Computed values

HSE06 gives MgCsH2F (space group No. 123) a theoretical minimum direct energy gap of 3.977 eV and a directionally averaged hole effective mass (harmonic mean) of 0.597 m_e.